Calculated properties

compound; space group; case; theory; remark; result
beta-trisilicon tetranitride; P63/m; (B(Si) + Hf(Si)) complex, in its lowest form at each charge; HSE06; "the supercell may bias an open shell's anisotropy; it may have changed its form; not checked against measurements"; transition level above the valence band top at +2% biaxial strain in the (001) plane (0/-1) 0.848 eV
alpha-aluminum(III) oxide; R-3c; (F(O) + Zr(Al)) complex, in its lowest form at each charge; HSE06; "the spin is unsure; the supercell may bias an open shell's anisotropy; a charge isn't stable at this strain; not checked against measurements"; transition level above the valence band top at +2% biaxial strain in the (001) plane (+1/0) 6.450 eV